Computed values

Q: What does r2SCAN with HSE06 band edges give for F on S's site in TbSF in P4/nmm (remark: 4f levels left out)?
A: The (0/+) thermodynamic transition level above the valence band edge is 2.15 eV and the (0/+) thermodynamic transition level below the conduction band edge is 0.02 eV.

Task: estimate the HSE06 result for Sn on Bi's site in Bi2CuSbO6 in P21/c.
Answer: (-/+) thermodynamic transition level above the valence band edge 1.41 eV and (-/+) thermodynamic transition level below the conduction band edge 1.46 eV

Task: estimate the r2SCAN+rVV10 with HSE06 band edges result for C on Sb's site in GaAlSb2 in I-42d.
Answer: (-/0) thermodynamic transition level above the valence band edge 0.02 eV and (-/0) thermodynamic transition level below the conduction band edge 1.39 eV

Q: What does r2SCAN give for Al<sub>Ga</sub>-Be<sub>Ga</sub> in β-Ga<sub>2</sub>O<sub>3</sub> in C2/m, monoclinic?
A: The (0/+) thermodynamic transition level above the valence band edge is -0.08 eV and the (-/0) thermodynamic transition level above the valence band edge is 0.41 eV.